compound, case, theory, remark, log10 of the reaction rate per free site (s⁻¹) from the gas at 1 Torr and 25 °C, log10 of the reaction rate per free site (s⁻¹) from the gas at 1 Torr and 250 °C, log10 of the reaction rate per free site (s⁻¹) from the gas at 1 Torr and 600 °C
non-crystalline SiO2 with 4.1 F atoms per square nanometre, "etch step (*O)SiF3 + H(g) → *O• + SiHF3(g) (H• breaking the last Si-O back bond, from the Si side; once the site has reacted with 2 HF), Si site with initial d(Si–F) = 1.56, 1.57, 1.57 Å and d(Si–O) = 1.60 Å, 1.45 nm² supercell", transition-state theory on ωB97M-V//r2SCAN+rVV10, "r2SCAN+rVV10 missed its lab check on barriers; one patch of a glass that a learned potential made; one site of one small amorphous model; other bonds change too; semilocal DFT tends to lower or remove radicals' barriers; the products lie above the transition state; the surface is metastable, as it has a lower form", -31.1, -15.5, -7.3